Computed values

With PBEsol, we obtain for Ag2GaBO4 (I-4) a calculated energy gap of 0.37 eV.
Calculations on a (11$\bar{2}$0) slab of hexagonal Y$_2$CuAs$_2$ (P6$_3$/mmc) (film thickness 8.1 Å) with LDA (VWN) yield a calculated energy gap of 0.00 eV.
Calculations on a (11$\bar{2}$0) slab of trigonal Na$_2$LiCoH$_6$ (P$\bar{3}$m1) (film thickness 5.0 Å) with r2SCAN yield a calculated energy gap of 2.56 eV.
With r2SCAN, we obtain for a (101) slab of tetragonal PtAl$_4$Ge (P4/mmm) (film thickness 10.3 Å) a calculated energy gap of 0.00 eV.